[hybrid DFT (HSE06)] Cu2PdSc2 [P4/mbm], (101)-oriented surface, 12.3 Å thick (remark: doubtful: it includes the strain energy of another functional's geometry): surface energy γ = 1.27 J m-2
[DFT-PBEsol] CaBe2P2 [P-3m1], (10-11) surface, 8.7 Å film: surface energy γ = 0.59 J m-2
[hybrid DFT (HSE06)] thallium hexafluoroantimonate [C2/m], (100)-oriented surface, 3.8 Å thick (remark: doubtful: it includes the strain energy of another functional's geometry): surface energy γ = 0.06 J m-2
[hybrid DFT (HSE06)] TiSi2C3 [P3m1], (11-20) surface, 7.8 Å film (remark: doubtful: it includes the strain energy of another functional's geometry): surface energy γ = 2.39 J m-2
[hybrid DFT (HSE06)] Ba2BiSbO6 [C2/m], (010) surface, 6.0 Å film: surface energy γ = 0.66 J m-2
[hybrid DFT (HSE06)] PbCs2Cl2Br2 [I4/mmm], (100)-oriented surface, 11.2 Å thick: surface energy γ = 0.10 J m-2
[hybrid DFT (HSE06)] Sn2Pd2Ba [P4/nmm], (100)-oriented surface, 4.7 Å thick (remark: doubtful: it includes the strain energy of another functional's geometry): surface energy γ = 0.71 J m-2
[WC] Ti2Pd2Sn [R-3m], (0001) surface, 9.5 Å film (remark: doubtful: it includes the strain energy of another functional's geometry): surface energy γ = 1.76 J m-2
[MACE-MPA-0+D3(BJ) (machine-learned potential)] TlCsO2 [R-3m], (11-20)-oriented surface, 7.1 Å thick: surface energy γ = 0.41 J m-2
[hybrid DFT (HSE06)] HgAg2GeS2Te2 [Fmm2], (110)-oriented surface, 12.0 Å thick (remark: doubtful: it includes the strain energy of another functional's geometry): surface energy γ = 0.18 J m-2
[DFT (r2SCAN)] mercury [P63/mmc], (0001)-oriented surface, 13.3 Å thick (remark: doubtful: it includes the strain energy of another functional's geometry): surface energy γ = 0.21 J m-2
[hybrid DFT (HSE06)] Cu7Ag [P4/mmm], (110)-oriented surface, 5.5 Å thick (remark: doubtful: it includes the strain energy of another functional's geometry): surface energy γ = 1.24 J m-2